Calculated properties

* orthorhombic MoW₂Nb in Immm: PBEsol (remark: without LO-TO splitting) top zone-centre optical mode 273 cm^-1
* monoclinic AlHgAg₂Sc₄ in C2/m: HSE12 computed energy band gap 0.00 eV
* trigonal In₂CuAgNi₂ in P3m1, (112̄0) slab, 6.5 Å thick: r2SCAN electron work function 4.53 eV
* tetragonal HgTl₂GeTe₄ in I4̄2m, (100) slab, 4.2 Å thick: AM05 CBM depth below vacuum 4.22 eV
* tetragonal Co₈Ta in I4/mmm, (110) slab, 10.6 Å thick: r2SCAN γ_surf 2.38 J/m²
* Fe2Ge in I4/mmm, (001) surface, 11.6 Å film: PBEsol γ_surf 2.70 J/m²
* orthorhombic MoZr₂Ge₆ in C222, (001) slab, 6.9 Å thick: PBEsol γ_surf 1.63 J/m²
* tetragonal Ni₂Pt₃Co₂Fe in P4mm, Au atom occupying a Co lattice site (next to 4 Co and 8 Pt), 12.5% Au doping: r2SCAN average DOS within approximately ±0.4 eV of the Fermi level 0.755 states/eV per atom, spin polarization near the Fermi level -60.41 %, total spin magnetic moment of the cell 37.44 μ_B, largest local spin magnetic moment μ_spin 3.067 μ_B
* cubic Zn₇Ta in Fm3̄m: HSE06 average DOS within approximately ±0.4 eV of the Fermi level 0.243 states/eV per atom
* tetragonal WCo₅Si₄ in P4/mmm: BEEF-vdW total magnetic moment per atom 0.26 μ_B/atom
* B3 ZnO, Pd atom occupying a Zn lattice site, 1 out of 16: PBEsol total spin magnetic moment of the cell 2.031 μ_B, largest local spin magnetic moment μ_spin 1.146 μ_B
* 3R-CuYO₂, Nb atom occupying a Cu lattice site, 14.3% Nb doping: MS1 (remark: doubtful: the cells may differ in a second way, such as a distortion that only some of them made, so their differences needn't come from the stated change) largest local spin magnetic moment μ_spin 1.074 μ_B
* tetragonal CdAg₂GeS₄ in I4̄2m, (100) slab, 13.9 Å thick: PBEsol computed energy band gap 0.83 eV [experimental value: bulk CdAg2GeS4 (orthorhombic, Pna2_1, Pna21): band gap = 2.32 eV]
* orthorhombic Al₂Au₃ in Pnma: PBEsol average DOS within approximately ±0.4 eV of the Fermi level 0.225 states/eV per atom
* monoclinic Mo₃W₃TaN₇ in Cm: r2SCAN average DOS within approximately ±0.4 eV of the Fermi level 0.476 states/eV per atom
* Al2MoO6 in P42/mnm, (001) surface, 12.9 Å film: r2SCAN E_vac − E_VBM 5.49 eV
* VPd7 in I4/mmm, (100) surface, 7.7 Å film: r2SCAN electron work function 4.89 eV
* tetragonal Pd₃W in I4/mmm, (100) slab, 3.8 Å thick: HSE06 (remark: doubtful) average DOS within approximately ±0.2 eV of the Fermi level 0.464 states/eV per atom
* tetragonal NiCoLaP₂ in I4̄m2, (100) slab, 3.8 Å thick: r2SCAN+rVV10 electron work function 4.52 eV
* monoclinic Tl₂SeSO₄F₂ in Pm: HSE06 volume 20.9 Å^3/atom
* tetragonal ZnPd₅ in P4/mmm: MACE-MPA-0 (machine-learned potential) volume 15.1 Å^3/atom
* Ti3VPdSi3 in Pm, neutral V-on-Pd antisite, 32-atom cell, from the pure elements: r2SCAN+SOC E_form 0.02 eV
* orthorhombic TaAsTe in Immm, (001) slab, 19.3 Å thick: HSE06 (remark: doubtful: it includes the strain energy of another functional's geometry) γ_surf 1.27 J/m²
* trigonal Co₅Rh₃Ir₂ in P3m1: AM05 (remark: doubtful: it includes the strain energy of another functional's geometry) formation energy per atom 0.07 eV/atom